Crystal & Symmetry & Method & Largest atomic moment [μB] & Magnetisation [T] & Lead of parallel spins over the best other order [meV per magnetic atom] \\
\hline
Fe$_2$Ni$_3$O$_6$ & C2/m & DFT-r2SCAN & 3.84 & 0.43 & -158 \\
B$_6$Cr$_4$O$_{15}$ & R3 & r²SCAN+U & 2.39 & 0.00 & -32 \\